DFT results

When the unimolecular gas-phase decomposition of In(NCO)₃ to In(NCO)₂ + NCO is calculated with r2SCAN-D4//ωB97X-D3(BJ) (remark: not checked against measurements), the bond dissociation energy at 0 K is 3.30 eV.

When the gas-phase dissociation SnEtCl2 → SnEtCl + Cl is calculated with PBE0-D3(BJ)//ωB97X-D3(BJ) (remark: not checked against measurements), the bond dissociation energy at 0 K is 2.71 eV.

We ran B2GP-PLYP-D3(BJ)//ωB97X-D3(BJ) on the Ga(OH) + F channel of gas-phase GaF(OH) dissociation (remark: not checked against measurements) and found that its bond dissociation energy at 0 K is 3.21 eV.

We ran PBE0-D3(BJ)//ωB97X-D3(BJ) on the unimolecular gas-phase decomposition of AsCl₂(SH) to AsCl₂ + SH (remark: not checked against measurements) and found that its bond dissociation energy at 0 K is 2.49 eV.

When the SO₂Cl + Cl channel of gas-phase SO₂Cl₂ dissociation is calculated with r2SCAN-D4//ωB97X-D3(BJ) (remark: not checked against measurements), the bond dissociation energy at 0 K is 2.49 eV.

When the gas-phase dissociation Si(OMe)3 → Si(OMe)2 + OCH3 is calculated with ωB97M-V//ωB97X-D3(BJ) (remark: not checked against measurements), the bond dissociation energy at 0 K is 2.60 eV.

When the gas-phase dissociation BCl(OH)2 → BCl(OH) + OH is calculated with ωB97M-V//ωB97X-D3(BJ) (remark: not checked against measurements), the bond dissociation energy at 0 K is 6.34 eV.

When the GaCl(NC₄H₈) + Cl channel of gas-phase GaCl₂(NC₄H₈) dissociation (ligand: pyrrolidino) is calculated with B2GP-PLYP-D3(BJ)//ωB97X-D3(BJ) (remark: not checked against measurements), the bond dissociation energy at 0 K is 4.34 eV.

When the gas-phase dissociation AsH(NHMe)2 → As(NHMe)2 + H is calculated with CCSD(T)//ωB97X-D3(BJ) (remark: not checked against measurements), the bond dissociation energy at 0 K is 2.96 eV.

We ran r2SCAN-D4//ωB97X-D3(BJ) on the gas-phase dissociation SnMe2(NMe2) → SnMe2 + NMe2 (remark: not checked against measurements) and found that its bond dissociation energy at 0 K is 1.58 eV.

We ran ωB97M-V//ωB97X-D3(BJ) on the gas-phase dissociation Co(EtCp) → Co + EtCp (remark: not checked against measurements; unsure, as CCSD(T) disagrees) and found that its bond dissociation energy at 0 K is 2.95 eV.

When the InCl₂(CO) + Cl channel of gas-phase InCl₃(CO) dissociation is calculated with B2GP-PLYP-D3(BJ)//ωB97X-D3(BJ) (remark: not checked against measurements), the bond dissociation energy at 0 K is 3.77 eV.

When the gas-phase dissociation Fe(C4H6)(CO) → Fe(C4H6) + CO (ligand: butadiene) is calculated with r2SCAN-D4//ωB97X-D3(BJ) (remark: not checked against measurements), the bond dissociation energy at 0 K is 2.19 eV.

We ran r2SCAN-D4//ωB97X-D3(BJ) on the gas-phase dissociation Nb(NMe2)3 → Nb(NMe2)2 + NMe2 (remark: not checked against measurements) and found that its bond dissociation energy at 0 K is 3.17 eV.

We ran PBE0-D3(BJ)//ωB97X-D3(BJ) on the gas-phase dissociation GaBr3(py) → GaBr3 + pyridine (py: pyridine) (remark: not checked against measurements) and found that its bond dissociation energy at 0 K is 1.41 eV.

When the gas-phase dissociation Ge(vinyl)3 → Ge(vinyl)2 + C2H3 is calculated with PBE0-D3(BJ)//ωB97X-D3(BJ) (remark: not checked against measurements), the bond dissociation energy at 0 K is 2.36 eV.

When the gas-phase dissociation GeMe3Cl → GeMe3 + Cl is calculated with r2SCAN-D4//ωB97X-D3(BJ) (remark: not checked against measurements), the bond dissociation energy at 0 K is 4.44 eV.

We ran r2SCAN-D4//ωB97X-D3(BJ) on the gas-phase dissociation P2H4 → PH2PH + H (parent molecule: diphosphane) (remark: not checked against measurements) and found that its bond dissociation energy at 0 K is 3.16 eV.

We ran r2SCAN-D4//ωB97X-D3(BJ) on the gas-phase dissociation WOBr4 → WBr4 + O (remark: not checked against measurements) and found that its bond dissociation energy at 0 K is 6.16 eV.

We ran CCSD(T)//ωB97X-D3(BJ) on the SnH₂(CF₃) + H channel of gas-phase SnH₃(CF₃) dissociation (remark: not checked against measurements) and found that its bond dissociation energy at 0 K is 3.24 eV.

We ran PBE0-D3(BJ)//ωB97X-D3(BJ) on the gas-phase dissociation GeCl2(NMe3) → GeCl(NMe3) + Cl (remark: not checked against measurements) and found that its bond dissociation energy at 0 K is 4.14 eV.

When the unimolecular gas-phase decomposition of GeF(OH) to GeF + OH is calculated with ωB97M-V//ωB97X-D3(BJ) (remark: not checked against measurements), the bond dissociation energy at 0 K is 4.60 eV.

We ran CCSD(T)//ωB97X-D3(BJ) on the WF₂Cl + Cl channel of gas-phase WF₂Cl₂ dissociation (remark: not checked against measurements) and found that its bond dissociation energy at 0 K is 3.62 eV.

When the unimolecular gas-phase decomposition of Ni(CO)₂(PF₃) to Ni(CO)(PF₃) + CO is calculated with ωB97M-V//ωB97X-D3(BJ) (remark: not checked against measurements), the bond dissociation energy at 0 K is 1.41 eV.

We ran PBE0-D3(BJ)//ωB97X-D3(BJ) on the unimolecular gas-phase decomposition of WF₅(OH) to WF₅ + OH (remark: not checked against measurements) and found that its bond dissociation energy at 0 K is 4.06 eV.

We ran CCSD(T)//ωB97X-D3(BJ) on the reaction RuBr(g) → Ru(g) + Br(g) (remark: not checked against measurements; an atom's spin-orbit lowering may be too small) and found that its bond dissociation energy at 0 K is 3.18 eV.

We ran PBE0-D3(BJ)//ωB97X-D3(BJ) on the gas-phase dissociation SiF3(Me-amd) → SiF3 + Me-amd (Me-amd: N,N'-dimethylacetamidinato) (remark: not checked against measurements) and found that its bond dissociation energy at 0 K is 4.57 eV.

We ran ωB97M-V//ωB97X-D3(BJ) on the gas-phase dissociation GaMe2(tBu) → GaMe(tBu) + CH3 (remark: not checked against measurements) and found that its bond dissociation energy at 0 K is 3.19 eV.

We ran PBE0-D3(BJ)//ωB97X-D3(BJ) on the gas-phase dissociation PPhCl2 → PPhCl + Cl (remark: not checked against measurements) and found that its bond dissociation energy at 0 K is 3.23 eV.

We ran r2SCAN-D4//ωB97X-D3(BJ) on the SiH₂Cl + Br channel of gas-phase SiH₂ClBr dissociation (remark: not checked against measurements) and found that its bond dissociation energy at 0 K is 3.90 eV.

When the gas-phase dissociation TaF(OH) → TaF + OH is calculated with B2GP-PLYP-D3(BJ)//ωB97X-D3(BJ) (remark: not checked against measurements; a ground state's spin is unsure; spin-contaminated), the bond dissociation energy at 0 K is 5.57 eV.

When the unimolecular gas-phase decomposition of W(CO)(NH₃) to W(CO) + NH₃ is calculated with B2GP-PLYP-D3(BJ)//ωB97X-D3(BJ) (remark: not checked against measurements; a ground state's spin is unsure), the bond dissociation energy at 0 K is 1.57 eV.